When the aqueous cleavage of the Si-F bond of Si(SiH3)3-F (a cluster model of silicon after a halogen's etch) by acid hydrolysis with H3O⁺ (2 further explicit waters, etchant at 1 mol/L, direct path with no adduct) is calculated with ωB97M-V/C-PCM//B3LYP-D4 (remark: this method missed its lab check; probably too high, as the hydronium must stay beside the bond), the Gibbs energy barrier at 25 °C (largest rise from the reactants or any minimum reached first) is 82.1 kJ/mol and the log10 of the Eyring rate per bond in s⁻¹ (25 °C, 1 mol/L of etchant) is -1.6. When GaAlAs₂ (P-4m2) doped with silicon to 3.4×10²⁰ cm⁻³ (3.12% of the gallium sites) (periodically doped ordered alloy, neutral impurities, r2SCAN cell parameters from before doping, excluding SOC) is calculated with LAK on r2SCAN geometries (remark: not checked against measurements), the energy of the conduction valley at Γ relative to the band edge (undoped host) is 0.144 eV, the change on doping in the energy of the conduction valley at Γ relative to the band edge is -0.006 eV, the energy of the conduction valley at 0.94 of the way from Γ to M relative to the band edge (undoped host) is 0.248 eV and the change on doping in the energy of the conduction valley at 0.94 of the way from Γ to M relative to the band edge is 0.025 eV. When the second intermediate species in Si–N bond rupture via HF attack on SiF₃-N(SiH₃)₂ (a molecular model of silicon nitride) in water (4 further explicit waters, etchant at 1 mol/L, associative path; at this point: adduct) is calculated with B3LYP-D4/C-PCM, the Si-N distance (bond to the leaving group) is 1.952 Å. When the band of the symmetric Ru-C stretch of CH3 bonded to three Ru (one mode per cell) at the reacting site after the step NMe2* → NMe* + CH3* (earlier: NMe2 is adsorbed alone) on clean (0001) surface of ruthenium (1.0 nm² surface cell) is calculated with rev-vdW-DF2 (remark: the product may have lower forms), the mean length of the stretching bonds is 2.291 Å. When the reaction La-O-H* + Ti(OMe)4 → La-O-Ti(OMe)3* + MeOH (next cycle's ligand exchange; following O-H* + LaCp3 → O-La(C5H5)2* + CpH and then O-La(C5H5)2* + H2O → O-La(C5H5)(OH)* + CpH and then O-La(C5H5)(OH)* + H2O → O-La(OH)2* + CpH; the grafted La is bonded to two O and two OH of the surface) on α-cristobalite SiO₂(101) with a single-silanol surface concentration of 4.9 × 10¹⁴ cm⁻² (cell area 1.63 nm²) is calculated with r2SCAN+rVV10 (remark: the starting surface has a lower form), the highest occupied level of the slab (before the step, relative to vacuum) is -7.07 eV, the lowest unoccupied level of the slab (before the step, relative to vacuum) is -1.37 eV and the change in the cell's outward dipole (at the transition state, from the surface before the step) is 0.28 e Å. When interstitial Rh in amorphous La₂Si₂O₇ (q = 0 e, averaged over the simulation cells) is calculated with r²SCAN (remark: not checked against measurements; a learned potential made the glass), the barrier to migrate 10 Å from its lowest site is 1.69 eV. We ran rev-vdW-DF2 on CO-precovered Mo(321) (9.0 CO per nm²) with adsorbed HCO (supercell area of 1.11 nm²) (remark: this method missed its lab check on clean surfaces; the layer rearranges into a higher form than its reference, and a lower one may exist; the layer has a lower arrangement that the search missed; the search may have missed a lower arrangement of the layer) and found that its formation energy (against CH4(g), H2O(g) and H2(g)) is 0.72 eV and its change in adsorption energy from the clean surface (positive if weaker) is 0.54 eV. We ran r2SCAN+rVV10 on initially bare Ag(111), after adsorbing 27.8 F per nm² (0.86 nm² cell) (remark: a rebuilt layer, which a real surface needn't reach; from a provisional projection) and found that its mean ICOHP of the intact back bonds to Ag before the modification (lifted surface Ag bonded to 3 F of the added atoms) is -0.59 eV and its mean ICOHP of the intact back bonds to Ag after the modification (lifted surface Ag bonded to 3 F of the added atoms) is -0.54 eV. We ran r²SCAN on an In atom (bonded to 6 O; 3.71 Å from the defect) at an O vacancy (charge +2; the missing O was bonded to 2 In and 2 Zn; nearest metals Zn at 2.1 Å, In at 2.3 Å, Zn at 2.5 Å, In at 3.0 Å and In at 3.6 Å) in amorphous oxide of In and Zn in the atomic ratio 1:1 (remark: such values missed their lab check, which had only other elements; a learned potential made the glass; includes a lasting rearrangement of the glass) and found that its quadrupole coupling C_Q of ¹¹⁵In is 157 MHz and its field-gradient asymmetry η is 0.83. We ran r2SCAN+rVV10 on rev-vdW-DF2 geometries on an ordered monolayer of the alkyne C6H10 (R-C≡CH → RCC* + ½ H2, R = butyl) on (111) face of bare aluminum (molecules packed at 4.15 per nm², 2 to a cell) (remark: not checked against measurements; a thicker slab binds a little more weakly) and found that its reaction energy per molecule (from the uncoated surface and the gas, negative if favourable) is -0.75 eV. We ran PBEsol on HSE06 geometries on the Sn-Te pair (Sn_Si–Te_Si) in diamond cubic silicon (charge +1, spin 1/2, about C3v symmetry, nucleus: Si with 4 Si at 2.35 to 2.36 Å, 5.76 Å from the atom with the most spin, mean of 6 alike) (remark: probably depends on the cell's size) and found that its net spin on the atom (in its Voronoi cell) is 0.006 electrons. When vacancy-mediated Be diffusion in zirconium nitride in Fm3̄m, no. 225 (N sublattice, paired with V_N, rich limits at the elemental references or the onset of spontaneous vacancy formation, other compounds not considered) is calculated with optB86b-vdW on r2SCAN geometries (remark: the same calculation in r2SCAN missed its lab check; diffusion in real samples may be far faster), the activation energy of diffusion with equilibrium vacancies (Zr-rich) is 3.05 eV and the activation energy of diffusion with equilibrium vacancies (N-rich) is 5.87 eV. When Mo replacing Al near the interface of amorphous Al₂O₃ on a single MoS₂ layer (2.3 Å into the amorphous Al2O3 from interface 1, at a site bonded to 4 O, Fermi level at the VBM of monolayer MoS2, against bcc Mo and fcc Al) is calculated with HISS (remark: one site in one model; includes a wider rearrangement of the stack; not converged with the cell's size; a hybrid's energy for a metal is a doubtful reference; not checked against measurements), the formation energy (charge +3) is 1.44 eV and the formation energy (charge +2) is 1.79 eV. When the band of the symmetric Si-C stretch of CH3 bonded to Si (mixed with the Al-N stretch of N bonded to three Al and Si; skeletal bend at Al bonded to four N; the higher in wavenumber of 2 such; one mode per cell) at the reacting site after the step SiMe3(NMe2) → SiMe3* + NMe2* on bare AlN(10-10) (0.9 nm² cell) is calculated with r2SCAN+rVV10 (remark: the product may have lower forms; less sure, as it couples to atoms that were held), the harmonic wavenumber is 683 cm-1. We ran r²SCAN on an In atom (bonded to 5 O; 3.72 Å from the defect) at an O vacancy holding two H (charge +2; as one H on metal and a hydroxyl; the missing O was bonded to 4 In; nearest metals In at 1.9 Å, In at 2.0 Å, In at 2.4 Å, In at 2.6 Å and In at 3.3 Å) in amorphous In-Zn oxide (In:Zn = 2:1) (remark: not checked against measurements; a learned potential made the glass; includes a lasting rearrangement of the glass; without the cell's charged background, about 0.2 eV higher per unit of positive charge; with the core hole its sign may differ) and found that its initial-state In 1s binding-energy shift (relative to its element's mean in the defect-free film) is -0.01 eV and its initial-state In 1s binding-energy shift (relative to the same atom without the defect) is 0.16 eV. We ran r2SCAN+rVV10//rev-vdW-DF2 on cyclo[C(CHCH₂)CH(O)CHCHCH]* + * → cyclo[C(CHCH)CH(O)CHCHCH]* + H* over Rh(100) (remark: not checked against measurements) and found that its reaction energy (each species adsorbed separately) is -0.13 eV. We ran HSE06 on r2SCAN geometries on a Ga atom (with a share of the trapped electrons; neighbours O at 1.91, 1.91 and 1.94 Å; nearest metal Ga at 2.49 Å; 2.48 Å from the defect) at an O vacancy holding one H (charge -1; as H on metal; the missing O was bonded to 3 Ga; nearest metals Ga at 1.6 Å, Ga at 1.8 Å, Ga at 2.5 Å, Ga at 3.4 Å and Ga at 3.6 Å) in amorphous In-Ga oxide (In:Ga = 1:5) (remark: such values missed their lab check; a learned potential made the glass; metals trap two of the electrons, and in HSE06 such forms are almost never as stable as charge +1) and found that its quadrupole coupling C_Q of ⁷¹Ga is -23.3 MHz and its field-gradient asymmetry η is 0.71. We ran HSE06 ΔSCF on r2SCAN geometries on an In atom (neighbours O at 2.10, 2.15, 2.15, 2.17, 2.36 and 2.36 Å; nearest metal Ga at 3.00 Å) in amorphous In-Ga-Zn oxide (In:Ga:Zn = 3:2:1) (defect-free, quenched sample 8) (remark: not checked against measurements; a learned potential made the glass) and found that its core-level In 3d binding-energy shift (relative to its element's mean in the defect-free film) is 0.12 eV. When N atom adsorption on the (110) surface of tungsten in Im3̄m, no. 229 (unreconstructed vicinal (5 4 1̄) surface, steps along [11̄1], terrace width 11.6 Å, one N per 8.2 Å of step length, N at a step site, bound to 2 step-edge W) is calculated with GGA-PBEsol (remark: not checked against measurements; on a coarse k-mesh; may be a saddle), the energy above its best site at the step is 0.36 eV. When an O atom (bonded to 3 In and 1 Ga; 3.50 Å from the defect) at interstitial H (charge -1; as a hydroxyl; nearest metals Zn at 2.6 Å, In at 2.7 Å, Ga at 2.8 Å, In at 2.9 Å and In at 2.9 Å) in amorphous multicomponent oxide with In, Ga and Zn cations in a mole ratio of 5:1:6 is calculated with HSE06 on r2SCAN geometries (remark: such values missed their lab check; a learned potential made the glass; it may ionize in a larger cell; metals trap two of the electrons, and in HSE06 such forms are almost never as stable as charge +1), the quadrupole coupling C_Q of ¹⁷O is 3.72 MHz. We ran r2SCAN+rVV10 on the ligand transfer F* + AlCl(CH3)2 → Cl* + AlF(CH3)2, which hands Cl to a top Li atom (originally bonded to 5 F) on LiF(100) (1.18 nm² supercell) and found that its zero-point correction to the adsorption energy before reaction is 0.05 eV and its zero-point correction to the reaction energy (from the separated reactants to the separated products) is 0.00 eV. When a C atom (in CH3; bonded to 3 H, and to 3 Co of the surface) of reacted ZnMe2 (split into CH3Zn (on Co) and CH3 (on Co)) on clean (0001) surface of cobalt (at a coverage of 1.19/nm²) is calculated with r2SCAN ΔSCF on r2SCAN+rVV10 geometries (remark: not checked against measurements; other products may be lower), the core-level C 1s binding-energy shift (relative to C bonded to 3 H and Zn in gaseous ZnMe2, after adding the adsorbate-free surface's work function) is -0.81 eV, the initial-state part of the C 1s shift (relative to C bonded to 3 H and Zn in gaseous ZnMe2, after adding the adsorbate-free surface's work function) is 2.30 eV and the final-state (screening) part of the C 1s shift (relative to C bonded to 3 H and Zn in gaseous ZnMe2, after adding the adsorbate-free surface's work function) is -3.11 eV. When the reaction Mo((CH3)3CN)2(N(CH3)2)2* → Mo((CH3)3CN)2(CH3NCH2)(N(CH3)2)* + H* on Si-terminated tetragonal MoSi2(112) precovered with 3.6 I per nm² (supercell area of 1.65 nm²) is calculated with optB88-vdW//rev-vdW-DF2 (remark: the same calculation in rev-vdW-DF2 missed its lab check on clean surfaces' barriers; any barrier to entering the layer is left out), the energy of the transition state relative to the gas-phase reactant is -1.12 eV. We ran r2SCAN with HSE06 band edges on an Au-on-Ta substitution in tantalum(V) nitride in Cmcm, no. 63 (occupying 8f with 6 N neighbours at an average 2.09 Å) (remark: a further charge may be stable) and found that its highest stable charge is 0.00 e and its lowest stable charge is -4 e. We ran r²SCAN on an O atom (bonded to 4 Zn; 2.80 Å from the defect) at an O vacancy holding one H (charge -1; as H on metal; the missing O was bonded to 1 In and 2 Zn; nearest metals Zn at 1.6 Å, Zn at 1.8 Å, In at 1.8 Å, In at 2.8 Å and Zn at 2.8 Å) in amorphous multicomponent oxide with In, Ga and Zn cations in a mole ratio of 1:1:4 (remark: not checked against measurements; a learned potential made the glass; metals trap two of the electrons, and in HSE06 such forms are almost never as stable as charge +1; without the cell's charged background, about 0.2 eV higher per unit of positive charge; with the core hole its sign may differ) and found that its initial-state O 1s binding-energy shift (relative to its element's mean in the defect-free film) is -0.23 eV and its initial-state O 1s binding-energy shift (relative to the same atom without the defect) is -0.10 eV. We ran r2SCAN ΔSCF on r2SCAN+rVV10 geometries on a surface As atom (bonded to H and 3 In; 0.4 Å below the adsorbate-free surface's top heavy atom) beside the adsorbed product of the step NH3 → NH2* + H* (NH3 dissociates at a bond to H) on pristine InAs (110) facet (at a coverage of 0.64/nm²) (remark: its lab check passed, but had no case like this; the product may have lower forms) and found that its core-level As 3d5/2 binding-energy shift (relative to the substrate's own line) is 0.59 eV, its initial-state part of the As 3d5/2 shift (relative to the substrate's own line) is 0.16 eV and its final-state (screening) part of the As 3d5/2 shift (relative to the substrate's own line) is 0.43 eV. When an N atom (bonded to 3 H, and to Zn of the surface; donating 2 H bonds to O) of intact adsorbed NH3 on hydroxylated wurtzite ZnO(0001), with 5.6 bridging OH per nm² (coverage 0.92 per nm²) is calculated with r2SCAN ΔSCF on r2SCAN+rVV10 geometries (remark: the slab has an unscreened polarization field; the slab's own field lowers the top's lines by roughly 0.2 eV against the substrate's; a bond of the surface opens), the core-level N 1s binding energy (from the vacuum level of the adsorbate-free surface, calibrated to one measured line) is 402.69 eV. We ran r2SCAN+rVV10 on the band of the wag of NH2 bonded to Hf and Si (mixed with the twist of NH2 bonded to Hf and Si; the 2nd highest in wavenumber of 4 such; one mode per cell) at the reacting site after the step N-H* + HfBr4 → N-HfBr3* + HBr on β-Si₃N₄(0001) surface terminated with 6.0 NH₂ and 6.0 NH per nm² (1.5 nm² surface cell) (remark: such values missed their lab check in r2SCAN+rVV10; the product may have lower forms) and found that its harmonic wavenumber is 1037 cm-1. We ran optB88-vdW//rev-vdW-DF2 on Al(N(CH3)2)3 adsorbed on Al/Sc-terminated Al3Sc(111) precovered with 2.0 (MeCp) per nm² (supercell area of 2.03 nm²) (remark: the same calculation in rev-vdW-DF2 missed its lab check on clean surfaces; the surface itself rearranges) and found that its adsorption energy (negative if bound) is -1.74 eV and its change in adsorption energy from the clean surface (positive if weaker) is 0.40 eV. When the F-Ge pair (F_N–Ge_Ga) in wurtzite gallium nitride in P6₃mc, no. 186 (μ_tot(q = +3) = 0 μB, μ_tot(q = +2) = 1 μB) is calculated with HISS (remark: one charge is never the lowest (negative U); the pair isn't bound at some charges; one vibration describes it poorly; from an extrapolated curve; such values missed their lab check), the Huang Rhys factor (charge +2, from the geometry of charge +3) is 59. When the gas-phase oxidative addition WCp2 + CH4 → WH(CH3)Cp2 is calculated with transition-state theory with Eckart tunneling on PBE0-D3(BJ)//ωB97X-D3(BJ) (remark: the same calculation in ωB97M-V missed its lab check on rates; needs a change of spin, so may be far slower; may be far slower at low pressure; a path in another spin may be far faster; strong spin-orbit coupling is left out), the log10 of the rate constant in cm³ molecule⁻¹ s⁻¹ (100 °C, triplet path, high-pressure limit) is -35.1, the log10 of the rate constant in cm³ molecule⁻¹ s⁻¹ (200 °C, triplet path, high-pressure limit) is -30.2, the log10 of the rate constant in cm³ molecule⁻¹ s⁻¹ (300 °C, triplet path, high-pressure limit) is -27.0 and the log10 of the rate constant in cm³ molecule⁻¹ s⁻¹ (400 °C, triplet path, high-pressure limit) is -24.6. When Ca on Hf's site next to Nb on Hf's site in monoclinic HfO2 in P21/c (in its lowest form at each charge) is calculated with HSE (remark: not checked against measurements), the relaxation volume (charge -2, Fermi level at the valence band top) is 6.7 Å³ and the relaxation volume (charge -2, Fermi level at the conduction band bottom) is 6.5 Å³.